tetragonal Mo2B (001)/cubic BaO (100) junction by r2SCAN+rVV10 -> closest atomic contact across the interface 1.43 Å, interface dipole 3.25 eV
AlP/InxGa1−xP (x = 0.125) heterojunction on AlAs0.0625P0.9375(001) by HSE06 + SOC -> CBO (In0.125Ga0.875P − AlP) 0.586 eV, VBO (AlP − In0.125Ga0.875P) -0.625 eV, calculated E_g(AlP) 2.23 eV, calculated E_g(In0.125Ga0.875P) 2.19 eV